Computed values

When AgInAl3 (I4mm) is calculated with DFT-PBEsol, the V/N is 19.3 Å3/atom.

We ran DFT-r2SCAN on AuZnGe (F-43m) and found that its V/N is 18.7 Å3/atom.

We ran PET-MAD-S 1.6 (machine-learned potential) on InGa3AsSb3 (Cm) and found that its V/N is 23.6 Å3/atom.

When Y3Au2CuAl3 (P-62m) is calculated with DFT-PBEsol, the V/N is 19.8 Å3/atom.